Calculated properties

compound, symmetry, system, functional, remark, result
GeSi3, "P-4m2, No. 115", -, DFT-PBE, -, bulk modulus 81 GPa
AlN, -, sheet, PBEsol+D3(BJ), -, hole mass (harmonic mean over directions) 1.464 m_e
MgO (magnesium oxide), -, +1.5% biaxial strain in the (111) plane, rigid-ion Morse (force field), -, "energy relative to the unstrained cell 4.432 meV/atom; mean in-plane stress, positive in tension 4.847 GPa"
Tl2Y2S3O, "Pm, No. 6", -, DFT-r2SCAN, -, volume 24.7 Å³/atom
W2MoS6, -, "sheet, +1.2% uniaxial strain along a shortest lattice vector", DFT-PBEsol, doubtful, hole mass (harmonic mean over directions) 0.454 m_e
GaAl2N3, "Immm, No. 71", -, DFT-PBE, -, mean electron mass 0.37 m_e
1T-titanium diselenide, -, -, DFT (LDA), -, density of states within about 0.2 eV of the Fermi level 0.326 states/eV per atom; mean Fermi velocity 3.935 10⁵ m/s
YPbPS, "P4/mmm, No. 123", -, DFT-PBE, -, bulk modulus 70 GPa